CaLaNiO4 (I4mm)
functional: r2SCAN
volume: 12 Å³ per atom

Ta3Be2 (P4/mbm)
functional: r2SCAN
shear modulus: 114.8 GPa

Rb2Np3O10 (I4/mmm)
functional: r2SCAN
formation energy: -2.7 eV per atom

KY2CuTe4 (Cmcm)
functional: HSE06
theoretical least direct gap: 1.57 eV

KMnFeSe3 (C2221)
functional: r2SCAN
largest atomic moment: 3.78 μB
magnetisation: 0.00 T
lead of parallel spins over the best other order: -494 meV per magnetic atom

AgCs2S4Ta (Fddd)
functional: PBE
theoretical band gap: 2.3 eV

Bi3Ca2Cs3Mg (Cmme)
functional: HSE06
theoretical least direct gap: 1.55 eV

LaPtSi2Zn (I4mm)
functional: r2SCAN
net magnetic moment: 0.0 μB per atom

YbTiGe (P4/nmm)
functional: r2SCAN
density: 7.71 g/cm³
energy above competing phases: 2 meV/atom
cohesive energy: 4.22 eV/atom
states at Fermi level: 1.49 per eV per atom

Re3Tc (P63/mmc)
functional: r2SCAN
formation energy: 0.0 eV per atom

chloryl fluoride (Cm)
functional: r²SCAN+rVV10
formation energy: -0.3 eV per atom

Ac3AgS7Sn (P6_3)
functional: HSE06
theoretical band gap: 1.9 eV

Bi2La2PdPt (R3m)
functional: HSE06 with spin-orbit coupling
narrowing of HSE06's band gap by spin-orbit coupling: 0.21 eV

PdMoF6 (R-3)
functional: r²SCAN+U
formation energy: -2.2 eV per atom

Al3GaTe6 (P1)
functional: HSE06
theoretical band gap: 1.9 eV

BaBi2KO6 (Fm-3m)
functional: r2SCAN
net magnetic moment: 0.0 μB per atom